Simulation summary

ordered In₁.₅Ga₀.₅O₃ in Ia3̄, Mg(Ga) | r²SCAN with HSE06 band edges (remark: further charges may be stable) | zero phonon line (electron capture at charge 0) 1.95 eV | relaxation energy (electron capture at charge 0) 0.71 eV | mean phonon energy (electron capture at charge 0) 52 meV | lower bound on the Huang Rhys factor (electron capture at charge 0) 13.7 | classical barrier to nonradiative capture (electron capture at charge 0) 0.53 eV | emission peak if radiative (electron capture at charge 0) 1.23 eV
LaAgOTe in P4/nmm, V(Te), growth conditions giving the lowest defect formation energy | r²SCAN with HSE06 band edges | formation energy with Fermi level at valence band top (charge +2) 1.05 eV | formation energy with Fermi level at valence band top (charge +1) 1.56 eV | formation energy with Fermi level at valence band top (charge 0) 1.86 eV | formation energy with Fermi level at valence band top (charge -1) 3.63 eV
nowackiite (Cu₆Zn₃As₄S₁₂), Cu(Zn) | r²SCAN with HSE06 band edges (remark: further charges may be stable) | transition level above valence band (0/-1) 0.07 eV | transition level below conduction band (0/-1) 1.57 eV
Mg2SiSe4 in Pnma, (011) surface, ending in half a plane of MgSe2 over Mg, from the bulk band edges | HSE | electron affinity 3.53 eV